Nb14WRh [Cmmm, #65] by DFT-r2SCAN => formation energy per atom -0.08 eV atom⁻¹
Sc4PdIn3 [P4/mmm, #123] by DFT-r2SCAN => Pd-site V_zz 3.69 ×10²¹ V/m², asymmetry parameter of the electric field gradient at Pd 0.00, magnitude of the Pd quadrupole coupling constant 58.9 MHz, maximum palladium nuclear quadrupole resonance (NQR) frequency 17.7 MHz
KIr(HF2)F4 [P1, #1] by DFT-r2SCAN => magnetization M 0.11 μ_B/atom
KV5Se8 [Cm, #8] by r2SCAN shifted to the HSE06 gap => zero-frequency electronic refractive index 3.60, electronic dielectric constant 12.9, n at 589 nm 3.06, optical anisotropy Δn in the long-wavelength limit 0.168, refractive-index anisotropy at 589 nm 0.340, threshold energy for direct absorption of 1 per micrometer 0.92 eV
CaHgGa2Br8 [R-3, #148] by r2SCAN+rVV10 => formation energy relative to the convex hull 45 meV/atom, cohesive energy 2.89 eV atom⁻¹, ρ 4.46 g/cm³, ΔE_f with SOC -1.140 eV atom⁻¹
GdS2 [P21/c, #14] by DFT-r2SCAN => second-order elastic constant C11 169 GPa, second-order elastic constant C12 57.4 GPa, second-order elastic constant C13 44.7 GPa, second-order elastic constant C22 135 GPa, second-order elastic constant C23 51.7 GPa, second-order elastic constant C33 138 GPa
Zr3Au4Ge2 [P-62m, #189] by DFT-r2SCAN => magnitude of the Ge quadrupole coupling constant 31.6 MHz, maximum germanium nuclear quadrupole resonance (NQR) frequency 5.26 MHz
CuFeV2O7 [C2, #5] by r2SCAN+U shifted to the HSE06 gap => index of refraction at 589 nm along a principal axis tilted 23° from a 2.32, refractive index at 39° from [001] at a wavelength of 589 nm 2.96, RI at 589 nm (along b) 3.17